Q: What does r2SCAN+rVV10 give for the reaction Y-O + H2O → Y-OH + H-O of one molecule with one Y-O bond in a-Y2O3 (in the product formed at one 2.32 Å bond chosen for its low-lying saddle point, between the attacked Y (bonded to 6 O) and the leaving O (bonded to 3 Y, at 96° and 131° to the bond)) (remark: a learned potential made the glass; other bonds change too; the molecule falls apart with no barrier)?
A: The Bader charge of the attacked Y is 2.19 e, the Bader charge of the leaving O is -1.45 e, the Bader charge of the molecule's O is -1.36 e and the Bader charge of the transferred H is 0.66 e.